DFT results

| compound | symmetry | theory | CBM effective mass [mₑ] |
|---|---|---|---|
| Cs-Na-Tl-Bi compound CsNaTlBi | #160 | BEEF-vdW | 0.33 |
| Cd3Zn3S2Se4 | #156 | DFT (r2SCAN) | 0.13 |